First-principles data

triclinic CoTe₆O₁₃ (space group P1̄), at 300 K
functional: r²SCAN+U
intragrain lattice thermal conductivity along a for a grain size of 100 nm: 1.3 W m⁻¹ K⁻¹
κ_L along b in a single 100 nm grain: 1.3 W m⁻¹ K⁻¹
κ_L ∥ c (within one 100 nm grain): 1.2 W m⁻¹ K⁻¹

monoclinic PdNiAg₂O₄ (space group P2/m), at 300 K
functional: r²SCAN+U
intragrain lattice thermal conductivity along a for a grain size of 100 nm: 10 W m⁻¹ K⁻¹
κ_L along b in a single 100 nm grain: 16 W m⁻¹ K⁻¹
κ_L ∥ c (within one 100 nm grain): 13 W m⁻¹ K⁻¹